Calculated properties

At the PBE0-D3(BJ) level, the gas-phase reaction GeH2Cl2 → GeH2Cl + Cl shows a bond dissociation enthalpy at 298 K of 394.1 kJ/mol and a reaction entropy at 298 K and 1 bar of 140 J/(mol K).
According to rev-vdW-DF2, AlH(CH3)Cl adsorbed on Al3Sc(111) exposing both Al and Sc atoms (remark: this method missed its lab check; some starts fell apart, so it may be short-lived) has an adsorption energy (negative if bound) of -1.71 eV and a formation energy (against Al(s), CH4(g), HCl(g) and H2(g)) of -1.73 eV.
At the LAK on r2SCAN geometries level, a Ga atom (bonded to 4 O; 3.21 Å from the defect) at an O vacancy holding one H (charge -1; as H on metal; the missing O was bonded to 3 Ga; nearest metals Ga at 1.6 Å, Ga at 1.9 Å, Ga at 2.4 Å, Ga at 3.2 Å and Ga at 3.5 Å) in a-Ga2O3 (remark: such values missed their lab check; a learned potential made the glass; metals trap two of the electrons, and in HSE06 such forms are almost never as stable as charge +1) shows a quadrupole coupling C_Q of ⁷¹Ga of 10.5 MHz.
At the r2SCAN-D4//ωB97X-D3(BJ) level, the gas-phase dissociative electron attachment e⁻ + InCpCl2 → InCl2⁻ + Cp (remark: not checked against measurements) shows a thermochemical threshold energy at 0 K of -1.15 eV.
At the optB88-vdW//rev-vdW-DF2 level, N(CH3)3 adsorbed on Al-terminated Al3Ta(110) (remark: the same calculation in rev-vdW-DF2 missed its lab check on binding energies) shows a harmonic free energy of adsorption at 10 Pa (200 °C) of 0.15 eV, a harmonic free energy of adsorption at 10 Pa (300 °C) of 0.39 eV and a harmonic free energy of adsorption at 10 Pa (400 °C) of 0.64 eV.
At the rev-vdW-DF2//r2SCAN+rVV10 level, the reaction N-H* + Hf(NMe2)4 → N-Hf(NMe2)3* + HNMe2 (Hf(NMe2)4 = tetrakis(dimethylamido)hafnium) at a full inhibitor layer of (dimethylamino)trimethylsilane (bound by SiMe3(NMe2) + H* → SiC3H9* + C2H7N; 2.0 per nm²), less one molecule per cell, on β-Si3N4(0001) with 6.0 OH and 6.0 NH per nm² (1.50 nm² cell) (remark: not checked against measurements; other bonds change too; the slab has a lower form) shows a reaction energy (from the separated reactants to the separated products) of -0.26 eV.
According to RPBE ΔSCF on r2SCAN+rVV10 geometries, a C atom (in C4H10AlO; bonded to H, O and 2 C) of reacted AlMe2(OiPr) (split into C4H10AlO (on Ni and Si) and CH3 (on Si)) on clean NiSi(010) surface (indexed in Pnma with b as the shortest axis) (0.44 nm⁻² coverage) (remark: its lab check passed, but had no case like this; the thin slab distorts; the surface is metastable, as it has a lower form; other products may be lower) has a core-level C 1s binding energy (from the Fermi level, calibrated to one measured line) of 286.75 eV.
At the r2SCAN level, 4H-SiC:Sb (P63mc, [Sb] = 3.0×10²¹ cm⁻³, 6.25% of C sites) (neutral dopants periodically arranged on hexagonal sites (4 Si neighbors, symmetry 3m), undoped lattice constants from r2SCAN, SOC omitted) (remark: not checked against measurements) shows a computed band gap of the undoped host of 2.605 eV.
According to ωB97M-V/SMD//B3LYP-D4, aqueous-phase scission of the gallium–arsenic bond in Ga(OH)2(H2O)-AsH2 (a molecular model for GaAs) by the OH⁻ ion (1 further explicit water, etchant at 1 mol/L, an alternative to the lowest path found, hydrolysis) (remark: this method missed its lab check; the metal has fewer neighbors than in many solids, so may react far more easily than its film; the metal may hold too few waters; with so few waters the separated reactants lie too high, so the etchant seems too reactive; ωB97M-V's barriers on metals are below measured ones) has a Gibbs energy barrier at 25 °C (largest rise from the reactants or any minimum reached first) of 122.2 kJ/mol.
According to RPBE//rev-vdW-DF2, Ti(NH)Br3* dissociation into TiBr3* and NH* on the N/Ti-terminated TiN(100) surface has an activation barrier from the adsorbed reactant of 2.52 eV.
According to r2SCAN, an O atom (bonded to 1 In, 1 Ga and 1 Zn; 3.19 Å from the defect) at interstitial H (charge -1; as H on metal; nearest metals In at 1.8 Å, Zn at 2.0 Å, Zn at 2.5 Å, Ga at 3.2 Å and Zn at 3.2 Å) in amorphous InGaZnO4 generated with a cooling rate of 270 K/ps (remark: such values missed their lab check; a learned potential made the glass; usually not the lowest form at this charge; includes a lasting rearrangement of the glass) has a quadrupole coupling C_Q of ¹⁷O of -4.56 MHz and a field-gradient asymmetry η of 0.39.
According to ωB97M-V//ωB97X-D3(BJ), the gas-phase dissociative electron attachment e⁻ + Sn(OH)(OiPr) → Sn(OH) + OiPr⁻ (remark: not checked against measurements) has a thermochemical threshold energy at 0 K of 1.84 eV.